First-principles data

Calculations on MgZnSn2P4O16 (space group C2/m) with mBEEF yield a computed bandgap energy of 3.6 eV.

With WC, we obtain for SrCaSn4 (space group P2/m) a computed bandgap energy of 0.0 eV.

With PBEsol, we obtain for GaBN2 (space group R3m) a computed bandgap energy of 2.7 eV.

Calculations on Y2Cu4As5 (space group I4/mmm) (+0.8% uniaxial strain along [110]) with HSE06 yield a computed bandgap energy of 0.0 eV.

Calculations on Pt3Mn4 (space group R3) (at 10 GPa) with HSE12s (remark: not the ground state) yield a computed bandgap energy of 0.0 eV.

Calculations on CsHI2 (space group I4/mcm) with PBEsol yield a computed bandgap energy of 3.8 eV.

Calculations on Na2La2BiCl5 (space group I4/mmm) with r2SCAN+rVV10 yield a computed bandgap energy of 0.2 eV.

Calculations on δ-tantalum(III) nitride (space group Fm-3m) with optB88-vdW yield a computed bandgap energy of 0.0 eV. In experiments on it, the band gap is 0 eV (NaCl type, a metal, no gap).